First-principles data

Compound	System	Functional	Remark	Result
a-InZnO (In:Zn = 2:1)	In atom (bonded to 6 O at 2.09 to 2.42 Å), undefected host, quenched structure no. 7	HSE06 on r²SCAN geometries	such values missed their lab check, which had only other elements; a learned potential made the glass	quadrupole coupling constant C_Q of ¹¹⁵In 229 MHz
amorphous In-Zn oxide (In:Zn = 1:1)	In atom (bonded to 5 O; to 6 O without the defect; 3.78 Å from the defect) at an O vacancy holding one H (charge +1; as H on metal; the missing O was bonded to 1 In and 2 Zn; nearest metals Zn at 1.8 Å, Zn at 1.9 Å, In at 2.4 Å, In at 3.4 Å and Zn at 3.5 Å)	HSE06 on r²SCAN geometries	such values missed their lab check, which had only other elements; a learned potential made the glass	quadrupole coupling constant C_Q of ¹¹⁵In 184 MHz
amorphous mixed oxide of indium, gallium and zinc in the atomic proportions 10:1:1	In atom (with a share of the trapped electrons; neighbours O at 2.06, 2.16, 2.18 and 2.43 Å; nearest metal In at 2.85 Å; 2.09 Å from the defect) at an O vacancy holding one H (charge -1; as H on metal; the missing O was bonded to 3 In and 1 Zn; nearest metals In at 2.1 Å, In at 2.1 Å, Zn at 2.2 Å, In at 2.6 Å and Zn at 3.7 Å)	r2SCAN meta-GGA	such values missed their lab check, which had only other elements; a learned potential made the glass; it may ionize in a larger cell; metals trap two of the electrons, and in HSE06 such forms are almost never as stable as charge +1	quadrupole coupling constant C_Q of ¹¹⁵In -224 MHz; EFG tensor asymmetry 0.54
a-InZnO (In:Zn = 5:1)	In atom (bonded to 5 O and 1 H; to 6 O without the defect; 2.01 Å from the defect) at an O vacancy holding one H (charge +1; as H on metal; the missing O was bonded to 3 In and 1 Zn; nearest metals In at 1.8 Å, In at 2.0 Å, Zn at 2.2 Å, In at 2.4 Å and In at 3.4 Å)	LAK on r²SCAN geometries	such values missed their lab check, which had only other elements; a learned potential made the glass; includes a lasting rearrangement of the glass	quadrupole coupling constant C_Q of ¹¹⁵In 287 MHz
amorphous mixed oxide of indium, gallium and zinc in the atomic proportions 2:1:3	In atom (bonded to 6 O at 2.10 to 2.58 Å), undefected host, quenched structure no. 6	HSE06 on r²SCAN geometries	such values missed their lab check, which had only other elements; a learned potential made the glass	quadrupole coupling constant C_Q of ¹¹⁵In 190 MHz
amorphous In-Ga-Zn oxide (In:Ga:Zn = 3:1:2)	In atom (bonded to 5 O and 1 H; to 6 O without the defect; 2.23 Å from the defect) at an O vacancy holding one H (charge -1; as H on metal; the missing O was bonded to 3 In and 1 Ga; nearest metals In at 2.0 Å, Ga at 2.1 Å, In at 2.2 Å, In at 2.2 Å and Zn at 3.3 Å)	HSE06 on r²SCAN geometries	such values missed their lab check, which had only other elements; a learned potential made the glass; it may ionize in a larger cell; metals trap two of the electrons, and in HSE06 such forms are almost never as stable as charge +1	quadrupole coupling constant C_Q of ¹¹⁵In 212 MHz
amorphous mixed oxide of indium, gallium and zinc in the atomic proportions 1:4:1	In atom (bonded to 6 O at 2.06 to 2.45 Å), undefected host, quenched structure no. 7	HSE06 on r²SCAN geometries	such values missed their lab check, which had only other elements; a learned potential made the glass	quadrupole coupling constant C_Q of ¹¹⁵In 261 MHz
amorphous mixed oxide of indium, gallium and zinc in the atomic proportions 5:1:6	In atom (bonded to 5 O at 2.08 to 2.38 Å), undefected host, quenched structure no. 6	HSE06 on r²SCAN geometries	such values missed their lab check, which had only other elements; a learned potential made the glass	quadrupole coupling constant C_Q of ¹¹⁵In 315 MHz
amorphous mixed oxide of indium, gallium and zinc in the atomic proportions 2:1:1	In atom (bonded to 5 O at 2.05 to 2.20 Å), undefected host, quenched structure no. 8	r2SCAN meta-GGA	such values missed their lab check, which had only other elements; a learned potential made the glass; the sign means little, as η is near 1	quadrupole coupling constant C_Q of ¹¹⁵In -284 MHz; EFG tensor asymmetry 1
amorphous In-Ga-Zn oxide (In:Ga:Zn = 3:1:1)	In atom (bonded to 6 O at 2.07 to 2.64 Å), defect-free, quenched sample 8	r2SCAN meta-GGA	such values missed their lab check, which had only other elements; a learned potential made the glass	quadrupole coupling constant C_Q of ¹¹⁵In 214 MHz; EFG tensor asymmetry 0.28
amorphous mixed oxide of indium, gallium and zinc in the atomic proportions 4:1:1	In atom (bonded to 5 O and 1 H; to 6 O without the defect; 2.08 Å from the defect) at an O vacancy holding one H (charge +1; as H on metal; the missing O was bonded to 2 In, 1 Ga and 1 Zn; nearest metals Ga at 1.6 Å, Zn at 2.1 Å, In at 2.4 Å, In at 2.5 Å and Ga at 3.2 Å)	r2SCAN meta-GGA	such values missed their lab check, which had only other elements; a learned potential made the glass	quadrupole coupling constant C_Q of ¹¹⁵In -160 MHz; EFG tensor asymmetry 0.80
amorphous InGaZnO4 generated with a cooling rate of 3 K/ps	In atom (bonded to 6 O; 3.49 Å from the defect) at interstitial H (charge -1; as H on metal; nearest metals Ga at 1.8 Å, In at 1.9 Å, Ga at 2.6 Å, In at 2.8 Å and Zn at 3.5 Å)	HSE06 on r²SCAN geometries	such values missed their lab check, which had only other elements; a learned potential made the glass; usually not the lowest form at this charge; includes a lasting rearrangement of the glass; the sign means little, as η is near 1	quadrupole coupling constant C_Q of ¹¹⁵In 101 MHz
a-InGaO (In:Ga = 2:1)	In atom (bonded to 5 O; to 6 O without the defect; 2.90 Å from the defect) at an O vacancy holding one H (charge -1; as H on metal; the missing O was bonded to 1 In and 2 Ga; nearest metals Ga at 1.7 Å, Ga at 1.9 Å, In at 1.9 Å, In at 3.2 Å and In at 3.3 Å)	r2SCAN meta-GGA	such values missed their lab check, which had only other elements; a learned potential made the glass; it may ionize in a larger cell; metals trap two of the electrons, and in HSE06 such forms are almost never as stable as charge +1; the sign means little, as η is near 1	quadrupole coupling constant C_Q of ¹¹⁵In 226 MHz; EFG tensor asymmetry 0.99
amorphous mixed oxide of indium, gallium and zinc in the atomic proportions 5:1:3	In atom (bonded to 5 O; 2.64 Å from the defect) at an O vacancy holding two H (charge +2; as one H on metal and a hydroxyl; the missing O was bonded to 2 In and 2 Zn; nearest metals In at 1.9 Å, Zn at 2.1 Å, Zn at 2.2 Å, In at 2.6 Å and Zn at 3.7 Å)	LAK on r²SCAN geometries	such values missed their lab check, which had only other elements; a learned potential made the glass	quadrupole coupling constant C_Q of ¹¹⁵In 201 MHz
a-InGaO (In:Ga = 3:1)	In atom (bonded to 6 O; 3.83 Å from the defect) at an O vacancy (charge 0; the missing O was bonded to 3 In and 1 Ga; nearest metals In at 1.8 Å, In at 2.0 Å, Ga at 2.1 Å, In at 2.7 Å and Ga at 3.7 Å)	r2SCAN meta-GGA	such values missed their lab check, which had only other elements; a learned potential made the glass; it may ionize in a larger cell	quadrupole coupling constant C_Q of ¹¹⁵In -168 MHz; EFG tensor asymmetry 0.50
amorphous mixed oxide of indium, gallium and zinc in the atomic proportions 2:3:1	In atom (bonded to 5 O; 3.27 Å from the defect) at an O vacancy holding two H (charge +2; as one H on metal and a hydroxyl; the missing O was bonded to 2 In and 1 Ga; nearest metals Ga at 1.8 Å, In at 2.1 Å, In at 2.5 Å, Ga at 2.9 Å and Zn at 3.1 Å)	HSE06 on r²SCAN geometries	such values missed their lab check, which had only other elements; a learned potential made the glass	quadrupole coupling constant C_Q of ¹¹⁵In 299 MHz